Calculated properties

SOGGA gives Co4Ba4SiGe3 (space group I4mm) (remark: doubtful: it includes the strain energy of another functional's geometry) a formation energy of -0.44 eV per atom. DFT (PBEsol) predicts that AlGa2Ni4Y (space group R-3m) has a formation energy of -0.53 eV per atom. DFT-LDA gives SbAlTe3 (space group P21/m) (remark: doubtful: it includes the strain energy of another functional's geometry) a formation energy of -0.11 eV per atom. N12 gives Nb3KRb2O9 (space group P3m1) a formation energy of -2.45 eV per atom. DFT (PBEsol) predicts that Ga2AuPd2 (space group P4/mbm) has a formation energy of -0.50 eV per atom. r2SCAN meta-GGA gives a 2D sheet of Pd2FeO6 (space group P-31m) (1-layer-thick film) (remark: doubtful: it includes the strain energy of another functional's geometry) a formation energy of -0.64 eV per atom. HSE06 hybrid DFT gives HfNi2Cu (space group I4/mmm) (remark: doubtful: it includes the strain energy of another functional's geometry) a formation energy of -0.34 eV per atom. WC predicts that La6InPbGe (space group P-6) (remark: doubtful: it includes the strain energy of another functional's geometry) has a formation energy of -0.49 eV per atom. HSE06 hybrid DFT gives Zn2YBaGe2 (space group P-3m1) (remark: doubtful: it includes the strain energy of another functional's geometry) a formation energy of -0.62 eV per atom. DFT (PBEsol) gives GaNi4Pt4 (space group I4/mmm) a formation energy of -0.24 eV per atom. r2SCAN meta-GGA gives alpha-AlCuBr4 (space group P-42c) a formation energy of -1.12 eV per atom. r2SCAN meta-GGA gives BiCuCa (space group P4/nmm) a formation energy of -0.54 eV per atom. r2SCAN meta-GGA predicts that U3LaAs4 (space group Pm-3m) has a formation energy of -1.31 eV per atom. r2SCAN+SOC gives BaAg2Ge2 (space group I4/mmm) a formation energy of -0.36 eV per atom. r2SCAN meta-GGA gives AgBiSTe (space group P4/nmm) a formation energy of -0.19 eV per atom. DFT (PBEsol) gives SnBaS3 (space group Pnma) a formation energy of -1.20 eV per atom. MACE-MPA-0+D3(BJ) (machine-learned potential) gives Ni4TiZr3Ge4 (space group P-43m) a formation energy of -0.74 eV per atom. PET-MAD-S 1.6+D3(BJ) (machine-learned potential) predicts that AgSnInSe3 (space group Cmcm) has a formation energy of -0.44 eV per atom. SevenNet-0 (machine-learned potential) predicts that Y2RbCsSe4 (space group P-6m2) has a formation energy of -1.76 eV per atom. HSE06+D3(BJ) gives a sheet of Ni3GaTe2 (space group P63/mmc) (1 layer) (remark: doubtful: it includes the strain energy of another functional's geometry) a formation energy of -0.23 eV per atom. rVV10 gives TaMoSe3Te (space group Pmm2) a formation energy of -0.52 eV per atom. PBEsol+D3(BJ) predicts that Sn2SiGe3Se12 (space group P1) (remark: doubtful: it includes the strain energy of another functional's geometry) has a formation energy of -0.13 eV per atom. SG4 predicts that SnHg2Sr3Ge (space group C2/c) (remark: doubtful: it includes the strain energy of another functional's geometry) has a formation energy of -0.55 eV per atom. DFT (PBEsol) gives AuYSrSe2S (space group Pm) a formation energy of -1.51 eV per atom. rMS-RPBEl gives In3RhIr2Ti3 (space group P-62m) (remark: doubtful: it includes the strain energy of another functional's geometry) a formation energy of -0.55 eV per atom. HSE06 hybrid DFT gives MoNbN2 (space group P-31m) a formation energy of -0.74 eV per atom. r2SCAN meta-GGA gives Pd2AgSn (space group Fm-3m) a formation energy of -0.38 eV per atom. r2SCAN+rVV10 gives a 2D sheet of ordered ReSe0.5Te1.5 (space group P-1) (1-layer-thick film) (remark: doubtful: it includes the strain energy of another functional's geometry) a formation energy of -0.13 eV per atom. MS-B86bl predicts that LaBaSi2 (space group Cmcm) (remark: doubtful: it includes the strain energy of another functional's geometry) has a formation energy of -0.58 eV per atom. PET-OMat-S (machine-learned potential) gives TiRhCu (space group Cmcm) a formation energy of -0.45 eV per atom. r2SCAN meta-GGA predicts that α-MoNiO4 has a formation energy of -1.84 eV per atom. Experiment gives MoNiO4 (C2/m) a formation enthalpy of -251.3 kcal/mol (298 K). HSE06 hybrid DFT predicts that Co6Ru3In2MgC3 (space group C2/m) (remark: doubtful: it includes the strain energy of another functional's geometry) has a formation energy of 0.01 eV per atom.